Simulation summary

Calculations on monoclinic P21/c Hf₀.₂₅Zr₀.₇₅O₂ doped with 3.12% Ge on the cation sites (zero pressure, one Zr₂₄Hf₇GeO₆₄ SQS) with HSE06 on r2SCAN+rVV10 geometries (remark: not checked against measurements) yield a calculated band gap E_g (counting any defect levels) of 5.2 eV.